crystal, symmetry, method, volume per atom [Å^3/atom]
RhHfF7, P21/c, DFT (r2SCAN), 12.6
Ti3W4C7, R3, DFT (r2SCAN), 10.2
YCuTe2, P3m1, r2SCAN+rVV10, 27.8
Mg5Sn3P6Te2, I-43m, r2SCAN+rVV10, 26.6
Sc3ZrSi3Bi, Cmcm, r2SCAN+rVV10, 19.9
MgSi16As20, C2/m, r2SCAN+rVV10, 22.5
Nb3GaSi5, C2, DFT (r2SCAN), 14.9
B7C2N7, Cm, DFT (r2SCAN), 9.3
Mg3Be4Te7, P21, DFT (r2SCAN), 27.0
Zr3B2N2, P63/mmc, DFT (r2SCAN), 11.3
Ta14O17, I4/mmm, DFT (r2SCAN), 13.8
GdCuO3, R-3c, r2SCAN+U, 10.9
Ta5Mo5S2, Immm, r2SCAN+rVV10, 17.8
CsZnP, P63/mmc, DFT (r2SCAN), 28.3
CaTbGaTe4, Pnma, r2SCAN+rVV10, 35.0
Pd3Au3Zn2Al4, P4/mmm, DFT (r2SCAN), 14.9